Cu(CH3C(O)CHC(CH2)O) adsorbed on Al/Cu-terminated θ-CuAl2(101) by rev-vdW-DF2 (remark: some starts fell apart, so it may be short-lived) → shortest Cu-Al distance (adsorbate Cu, surface Al) 2.34 angstrom, nearest-neighbour distance from adsorbate Cu to surface Cu 2.59 angstrom, shortest C-Al distance (adsorbate C, surface Al) 2.22 angstrom, shortest O-Al distance (adsorbate O, surface Al) 1.84 angstrom, largest C-C bond length inside the adsorbate 1.49 angstrom, r(Cu–O) within the adsorbate 2.05 angstrom